First-principles data

We ran r²SCAN+rVV10 on a surface Ir atom (bonded to 9 Ir, and to C of the adsorbate; 1.3 Å below the adsorbate-free surface's top heavy atom; one of 3 alike) beside reacted hexafluorobutadiene (split into F (on Ir) and C4F5 (on Ir and O)) on Ir(111)-(2×2) with 0.25 ML of O in fcc sites (adsorbed at an areal density of 0.98/nm²) (remark: other products may be lower) and found that its length of the shortest iridium–iridium bond is 2.64 Å, its largest bond length d(Ir–Ir) is 2.82 Å and its iridium–carbon bond distance to the adsorbate is 2.07 Å.